Simulation summary

According to r²SCAN, Ga2AuAgSr [Imm2, #44] has a 4d-projected electron count per Ag site in the occupied bands of 9.8, a silver 4d band centre (filled states only, Fermi level at zero) of -5.12 eV, a 5d-projected electron count per Au site in the occupied bands of 9.7, a gold 5d band centre (filled states only, Fermi level at zero) of -4.85 eV, a 4s-projected electron count per Ga site in the occupied bands of 1.3 and a gallium 4s band centre (filled states only, Fermi level at zero) of -6.41 eV.